Computed values

Calculations on an O atom (bonded to 2 In and 1 Ga; 2.64 Å from the defect) at interstitial H (charge -1; as H on metal; nearest metals In at 1.9 Å, In at 2.0 Å, Ga at 2.7 Å, Ga at 2.8 Å and Zn at 3.0 Å) in amorphous InGaZnO₄ generated with a cooling rate of 3 K/ps with LAK on r²SCAN geometries (remark: such values missed their lab check; a learned potential made the glass; usually not the lowest form at this charge) yield a quadrupole coupling C_Q of ¹⁷O of 4.63 MHz.